We ran HISS on the (100) surface of Sr2MnO3Cl (space group P4/nmm) (3.9 Å film) (remark: doubtful: the result may have an error that comes from the set-up or the analysis) and found that its maximum spin magnetic moment on a single atom is 3.402 μB.
When the (11-20) surface of RuAgCu2 (space group P3m1) (8.0 Å film) is calculated with HSE06, the magnetic moment per atom is 0.4 μ_B/atom.
When the Rh$_5$Zn (101) surface (space group #123) (slab thickness = 5.2 Å) is calculated with HSE12s, the DOS within ~0.2 eV of E$_F$ is 0.785 states/eV per atom.
We ran PBEsol on the (010) surface of AcCN2F (space group P21/m) (8.2 Å film) and found that its specific surface energy is 0.7 J m⁻².
When the (110) surface of Zr3Ga5 (space group Cmcm) (11.0 Å film) is calculated with PBEsol, the work function φ is 4.3 eV.
When the neutral C vacancy (V$_{C}$) in AuC$_2$SiTa$_4$ (space group #187) (calculated in a cell of 32 atoms) is calculated with r2SCAN, the DOS within ~0.4 eV of E$_F$ is 0.442 states/eV per atom.
We ran PBEsol on the Al$_2$BIr$_6$ (111) surface (space group #225) (slab thickness = 4.5 Å) and found that its DOS within ~0.2 eV of E$_F$ is 0.977 states/eV per atom.
We ran r2SCAN on AlCo$_3$CuTa (space group #160) and found that its magnetic moment per atom is 0.7 μ_B/atom.
When Ba substituting for Ca in CaMgNi2In4 (space group Amm2) (1 in 4) is calculated with r2SCAN, the lattice parameter a is 7.614 Å, the length of lattice vector b is 4.305 Å, the cell length c is 10.06 Å, the average nearest-neighbor distance at the 13-coordinate dopant site is 3.335 Å and the relative variation of the volume per atom is 2.223 %.
When Au$_9$Ca$_2$Sn (space group #12) is calculated with HSE06, the DOS within ~0.4 eV of E$_F$ is 0.297 states/eV per atom.
We ran r2SCAN on Sr2AgGa4Ge3 (space group C222) and found that its lattice parameter a is 6.460 Å, its length of lattice vector b is 6.547 Å and its cell length c is 10.28 Å.
We ran r²SCAN+rVV10+SOC on the Al$_2$Au$_2$Zn (100) surface (space group #59) (slab thickness = 10.7 Å) (remark: doubtful: it includes the strain energy of another functional's geometry) and found that its specific surface energy is 1.3 J m⁻².
We ran HSE06 on the AgCu$_7$ (100) surface (space group #139) (slab thickness = 9.1 Å) and found that its DOS within ~0.2 eV of E$_F$ is 0.216 states/eV per atom.
We ran rVV10 on a 2D slab of Br$_6$Ca$_2$Hg (space group #12) (number of layers: 2) and found that its E$_{vac}$ − E$_{VBM}$ is 7.2 eV.
When ordered W$_{0.75}$Mo$_{0.25}$N (space group #31) is calculated with LAK, the DOS within ~0.4 eV of E$_F$ is 0.518 states/eV per atom.
When Zr3MoZn2 (space group Cmmm) is calculated with SevenNet-0 (machine-learned potential), the atomic volume is 19 Å³/atom.
We ran HSE06 on the neutral Pt vacancy (V$_{Pt}$) (next to 8 Al and 2 Cu) in Al$_8$CuIrPt$_2$ (space group #21) (calculated in a cell of 36 atoms) and found that its DOS within ~0.4 eV of E$_F$ is 0.341 states/eV per atom.
We ran SevenNet-0 (machine-learned potential) on Ga-site Ge (Ge$_{Ga}$) in ordered In$_{0.25}$Ga$_{0.5}$Al$_{0.25}$As (space group #121) (sublattice concentration 1/10) and found that its substitution energy E$_{sub}$ is 0.7 eV.
We ran OFR2 on the neutral Ge self-interstitial (Ge$_{i}$) in ordered Sn$_{0.3}$Ge$_{0.3}$Si$_{0.4}$ (space group #8) (calculated in a cell of 30 atoms) and found that its calculated occupied-unoccupied gap is 0.034 eV.
We ran HSE12s on As$_3$Ga$_5$Te$_3$ (space group #25) and found that its DOS within ~0.4 eV of E$_F$ is 0.016 states/eV per atom.
When Te-site Br (Br$_{Te}$) (next to 3 Ag and 3 Sb) in Ag$_4$GeSb$_3$Te$_8$ (space group #166) (sublattice concentration 1/16) is calculated with PBEsol, the DOS within ~0.4 eV of E$_F$ is 0.299 states/eV per atom.
When Zr-site Nb (Nb$_{Zr}$) in cubic F$_6$MgZr (sublattice concentration 1/4) is calculated with HSE06, the calculated widest gap in the density of states around E$_F$ is 5.526 eV, the calculated occupied-unoccupied gap is 2.252 eV, the net spin magnetization integrated over the cell is 1 μB and the maximum spin magnetic moment on a single atom is 0.816 μB.
When the NiSe (0001) surface (space group #176) (slab thickness = 3.7 Å) is calculated with GAM, the calculated energy band gap is 0.2 eV.
When the (010) surface of Ca2PtAu (space group P21/m) (4.4 Å film) is calculated with PBEsol, the specific surface energy is 0.9 J m⁻².